{"formula": "Zn2ZrTiN4", "sg": "P3m1", "xc": "GGA-PBEsol", "theoretical energy band gap [eV]": 1.30}
{"formula": "Ba7Hg2Zn4Hf4O21", "sg": "I-4m2", "xc": "r²SCAN", "modulus of rigidity [GPa]": 33, "Young modulus [GPa]": 87}
{"formula": "LaInTi2O6", "sg": "Fm-3m", "xc": "HSE", "total magnetic moment per atom [μB per atom]": 0.00}
{"formula": "(NO)(BF4)", "sg": "P212121", "case": "(001) surface", "xc": "r2SCAN+rVV10", "surface energy γ [J/m²]": 0.22}
{"formula": "CaGe(BF4)Cl3", "sg": "R-3", "xc": "r2SCAN+rVV10", "enthalpy of formation [eV/atom]": -2.56}
{"formula": "Ru2NbIn", "sg": "Fm-3m", "xc": "r2SCAN+rVV10", "compression modulus [GPa]": 237}
{"formula": "(010)-oriented Cu4AlSi surface", "sg": "P21/m", "xc": "r²SCAN", "E_vac − E_F [eV]": 4.71}
{"formula": "θ-TaN", "xc": "r²SCAN", "total magnetic moment per atom [μB per atom]": 0.00}
{"formula": "PbSb2O6-type CaSb2O6", "sg": "P-31m", "case": "(11-22) surface", "xc": "r²SCAN", "surface energy γ [J/m²]": 1.17}
{"formula": "(100)-oriented ZnN2O2F4 surface", "sg": "C2/m", "xc": "r2SCAN+rVV10", "surface energy γ [J/m²]": 0.25}
{"formula": "Cs2CdGeTe4", "sg": "C2/c", "xc": "r2SCAN+rVV10", "compression modulus [GPa]": 18}
{"formula": "HfTi2TaN4", "sg": "P-3m1", "xc": "r²SCAN", "enthalpy of formation [eV/atom]": -1.73}
{"formula": "LaRhTeO6", "sg": "P312", "case": "temperature: 300", "xc": "Boltzmann equation in PET-MAD, on a structure that the potential relaxed and DFT didn't", "fractional four-phonon scattering rate Γ_4/Γ_tot of heat-carrying phonons at 300 K from the Boltzmann transport equation (BTE) using an ML interatomic potential [%]": 5.9, "phonon mean-free-path at a normalised accumulated thermal conductivity of 0.5 at 300 K (Peierls–Boltzmann equation, ML interatomic potential) [nm]": 24.8, "κ_L along a at 300 K (MLIP, BTE) [W/(m·K)]": 6.62, "bb component of the lattice thermal conductivity tensor at 300 K (BTE with MLIP force constants) [W/(m·K)]": 6.62, "c-axis lattice thermal conductivity at 300 K from the Boltzmann transport equation with a machine-learned potential [W/(m·K)]": 4.89}
{"formula": "BaMo2O7", "sg": "Pa-3", "xc": "r²SCAN", "compression modulus [GPa]": 26}
{"formula": "Ta16B15", "sg": "C2", "xc": "r²SCAN", "resistivity–MFP product [10⁻¹⁶ Ω m²]": 28.7, "best-axis resistivity scaling figure of merit ρ_0 × λ [10⁻¹⁶ Ω m²]": 21.6, "ρ × λ (worst-case axis) [10⁻¹⁶ Ω m²]": 41.2, "spin polarization P of the electric current (P < 0 for minority spin) [%]": 0.00}
{"formula": "Ti5VC3N3", "sg": "C2/m", "xc": "r²SCAN", "density [g/cm^3]": 5.31, "formation energy with respect to competing phases [meV per atom]": 33, "atomization energy per atom [eV/atom]": 6.83, "electronic DOS g(E_F) [per eV per atom]": 0.36}